DFT results

* Al2 Au1 Pd4 Y1 (space group I4/mmm): r2SCAN incompressibility 145 GPa
* Al2 Ca1 O4 (space group Fd-3m): r2SCAN incompressibility 178 GPa